Simulation summary

Within r2SCAN ΔSCF on HSE06+D3(BJ) geometries, an O atom (bonded to 4 Hf at 2.07 to 2.44 Å; 5.1 Å from the defect's centre; 3.0 Å into the amorphous HfO2 from the interface) at an O vacancy (charge 0; 6.4 Å into the amorphous HfO2 from the interface) in a stack of amorphous HfO2 on monolayer WSe2 (remark: atoms' shifts narrowly missed their lab check; one small model of the interface) is found to have a core-level O 1s binding-energy shift (relative to the same atom without the defect) of -0.04 eV. W at the Hf position neighboring La at the Hf position in monoclinic hafnia in P21/c (charge +1, atom: O with 1 W at 1.89 Å and 2 Hf at 2.21 to 2.24 Å, 1.9 Å from the defect) was studied in PBEsol ΔSCF on r2SCAN geometries (remark: such values missed their lab check), where its core-level O 1s binding-energy shift (relative to the same site in the perfect crystal) equals 1.00 eV and its core-level O 1s binding-energy shift (relative to the mean over O's sites in the perfect crystal) equals 0.76 eV. An O atom (bonded to 4 Al at 1.84 to 2.15 Å; 2.8 Å from the defect's centre; 3.2 Å into the amorphous Al2O3 from the interface) at In on Al's site (charge 0; 1.4 Å into the amorphous Al2O3 from the interface) in a stack of a-Al2O3/a-InGaZnO4 stack was studied in HSE06 ΔSCF (remark: atoms' shifts narrowly missed their lab check; one small model of the interface; includes a wider rearrangement of the stack; atoms move off their sites), where its core-level O 1s binding-energy shift (relative to the mean line inside the amorphous Al2O3 without the defect) equals 0.59 eV. Within r2SCAN ΔSCF on HSE06 geometries, an O atom (bonded to 2 Zn at 1.89 to 1.96 Å and 1 In at 2.01 Å; 4.7 Å from the defect's centre; 6.3 Å into the amorphous InGaZn4O7 from the interface) at N on O's site with added H (charge 0; 6.8 Å into the amorphous InGaZn4O7 from the interface) in a stack of a-Al2O3/a-InGaZn4O7 stack (remark: atoms' shifts narrowly missed their lab check; one small model of the interface; includes a wider rearrangement of the stack) is found to have a core-level O 1s binding-energy shift (relative to the mean line inside the amorphous InGaZn4O7 without the defect) of -0.50 eV.